According to r2SCAN+rVV10, the reaction Zn-O-H* + SiH3(NiPr2) → Zn-O-SiH3* + HNiPr2 (next cycle's ligand exchange; following O-H* + ZnMe2 → O-ZnMe* + CH4 and then O-ZnMe* + H2O → O-Zn(OH)* + CH4; the grafted Zn is bonded to one O and one OH of the surface) on α-cristobalite SiO2(101) with 4.9 single silanols per nm² (1.63 nm² cell) (remark: not checked against measurements; the reference surface relaxed to a lower form) has a reactant E_ad (negative for exothermic adsorption) of -0.80 eV, an overall reaction energy ΔE (isolated reactants → isolated products) of -0.57 eV, a ΔE (separated reactants → adsorbed products, before desorption) of -1.08 eV and a gaseous product desorption energy of 0.51 eV.
At the rev-vdW-DF2//r2SCAN+rVV10 level, the etch step (*N)2(*NH)Si(OH) + H2O(g) → (*N)(*NH)Si(OH)2 + *NH (H2O breaking the Si-N back bond (to *N), with a neighbouring group of the surface as the proton's relay) on (0001) face of beta-Si3N4 carrying 6.0 OH and 6.0 NH groups per square nanometer (supercell cross-section 1.50 nm²) (remark: not checked against measurements; the surface is metastable, as it has a lower form) shows an initial-state adsorption energy E_ad (negative for binding) of -0.58 eV, an energy of reaction (infinitely separated reactants to product) of 0.82 eV and a reaction energy ΔE at the best site identified (product minus isolated reactants) of 0.07 eV.
According to r2SCAN+rVV10, the reaction BCl3(g) → BCl2* + Cl* (dissociative adsorption) at the two atoms of one dimer (bare Ge and bare Ge) on otherwise H-covered Ge(001)-2×1 (2.56 nm² cell) (remark: not checked against measurements) has a pre-reaction adsorption energy, negative when bound of -0.74 eV and an E_rxn (product vs. separated reactants) of -1.61 eV.
According to rev-vdW-DF2//r2SCAN+rVV10, the etch step CH3F(g) → CH3 (on 1 Al) + F (on 1 Al) (CH3F breaking its C-F bond) on Al (111) surface, no adsorbates (1.10 nm^2 surface supercell) (remark: not checked against measurements) has a binding energy of the reactant on the surface before reaction (negative if bound) of -0.18 eV and a product energy with respect to the separated reactants of -2.01 eV.
At the rev-vdW-DF2//r2SCAN+rVV10 level, the reaction Si2H6(g) → Si2H5* + H* (dissociative adsorption; Si2H5 goes to the Ge atom and H to the Si atom) at the two atoms of one dimer (bare Si and bare Ge) on clean Si0.5Ge0.5(001)-(2×1) surface, pseudomorphically strained to Si (−2.0% strain) (periodic surface cell, 2.36 nm²) (remark: not checked against measurements; one random arrangement of the alloy) shows a pre-reaction adsorption energy, negative when bound of -0.56 eV and an E_rxn (product vs. separated reactants) of -1.81 eV.
At the r2SCAN+rVV10 level, the etch step (*Si)SiI3 + HI(g) → *SiH + SiI4(g) (HI breaking the last Si-Si back bond) on Si(111), with one H on each top Si atom (1.15 nm² cell) (remark: not checked against measurements) shows an initial-state adsorption energy E_ad (negative for binding) of -0.23 eV and an overall reaction energy (isolated reactants to isolated products) of -0.35 eV.
According to r2SCAN+rVV10, the etch step (*Si)3CH + Cl(g) → (*Si)3C• + HCl(g) (Cl• taking H) on 4H-SiC(000-1) with one H on each top C atom (0.98 nm^2 surface supercell) (remark: not checked against measurements; on the hexagonally stacked one of this polytype's two terraces; the gas has taken charge in one state, which semilocal DFT tends to put too low; without the halogen atom's spin-orbit coupling) has a binding energy of the reactant on the surface before reaction (negative if bound) of -1.16 eV.
At the r2SCAN+rVV10 level, the reaction OH* + EtOH → OEt* + H2O (surface group's replacement) on hydroxylated rutile SnO2(110) with terminal OH at 4.7 nm⁻² and bridging OH at 4.7 nm⁻² (periodic surface cell, 1.29 nm²) (remark: not checked against measurements; sensitive to the slab's thickness) shows a pre-reaction adsorption energy, negative when bound of -0.73 eV, a reaction energy ΔE, separated reactants → separated products of 0.06 eV, a reaction energy at the most stable site found, from separated reactants to separated products of -0.05 eV, a reaction energy ΔE, separated reactants → adsorbed products (before desorption) of -0.57 eV and a product desorption energy of 0.63 eV.
According to r2SCAN+rVV10, the ligand transfer F* + Al(CH3)3 → CH3* + AlF(CH3)2, which hands CH3 to a top Al atom (originally bonded to 3 O and 3 F; already with 2 CH3 in place of as many F) on fluorinated α-Al2O3(0001) with 15.3 F/nm² (1.37 nm^2 surface supercell) (remark: not checked against measurements) has a binding energy of the reactant on the surface before reaction (negative if bound) of -0.48 eV.
According to rev-vdW-DF2//r2SCAN+rVV10, the etch step CH2F2(g) → CH2F (on 1 As) + F (on 1 Ga) (CH2F2 breaking its C-F bond) on clean GaAs(110) surface (supercell cross-section 1.35 nm²) (remark: not checked against measurements) has an initial-state adsorption energy E_ad (negative for binding) of -0.27 eV and an energy of reaction (infinitely separated reactants to product) of -0.85 eV.
At the r2SCAN+rVV10 level, the reaction O-H* + AlCl3 → O-AlCl2* + HCl (first ligand exchange) on hydroxylated anatase-phase TiO2 (001), terminal OH site density 4.7 per nm² (periodic surface cell, 1.28 nm²) (remark: not checked against measurements) shows a pre-reaction adsorption energy, negative when bound of -2.22 eV, a reaction energy ΔE, separated reactants → separated products of -1.63 eV, a reaction energy ΔE, separated reactants → adsorbed products (before desorption) of -1.97 eV and a product desorption energy of 0.33 eV.
At the ωB97M-V//r2SCAN+rVV10 level, the reaction O-GaEt2* + N2O → O-GaEt(OEt)* + N2 (oxidant's insertion; following O-H* + GaEt3 → O-GaEt2* + C2H6; the grafted Ga is bonded to one O and one OH of the surface) on hydroxylated β-Ga2O3(010) surface (5.8 terminal OH nm⁻², 5.8 bridging OH nm⁻²) (periodic surface cell, 1.37 nm²) (remark: not checked against measurements) shows a pre-reaction adsorption energy, negative when bound of -0.42 eV, a reaction energy ΔE, separated reactants → separated products of -3.73 eV, a reaction energy at the most stable site found, from separated reactants to separated products of -4.33 eV, a reaction energy ΔE, separated reactants → adsorbed products (before desorption) of -3.95 eV and a product desorption energy of 0.22 eV.